Simulation summary

Formula & System & Method & Result \\
\hline
gas-phase ligand-exchange reaction ZrCl$_{4}$ + SiH(CH$_{3}$)$_{3}$ → ZrHCl$_{3}$ + SiCl(CH$_{3}$)$_{3}$ & - & ωB97X-D3(BJ) & entropy of reaction at 298 K and 1 bar 12.8 J/(mol K); ZPE contribution to the enthalpy of reaction -4.2 kJ mol⁻¹ \\
gaseous Co(allyl)⁺ & doublet, cation of: (allyl)cobalt & r2SCAN-D4//ωB97X-D3(BJ) & electronic spin-state splitting E$_{quartet}$ − E$_{doublet}$ 0.39 eV \\